Calculated properties

orthorhombic HfRhBi (101) surface (space group Pnma) / r2SCAN+rVV10 / work function 4.44 eV
rhombohedral Fe<sub>4</sub>CoAlSi<sub>4</sub> (11-20) surface (space group R3m) / r2SCAN meta-GGA / work function 4.79 eV
cubic GdMnCu<sub>4</sub> (100) surface (space group F-43m) / r2SCAN meta-GGA / work function 4.04 eV
monoclinic Po<sub>5</sub>Te<sub>4</sub>I (201) surface (space group C2/m) / r2SCAN+rVV10 / work function 4.87 eV
cubic antiperovskite Ba<sub>3</sub>SnO (110) surface / r2SCAN+rVV10 / work function 1.70 eV
DyTaB4 (space group P6/mmm), (0001) surface / r2SCAN meta-GGA / work function 3.39 eV
tetragonal ZrNb<sub>9</sub> (210) surface (space group P4/m) / r2SCAN meta-GGA / work function 4.21 eV
tetragonal LiNiPdSb (100) surface (space group P4/nmm), no spin / DFT (PBEsol) / work function 4.13 eV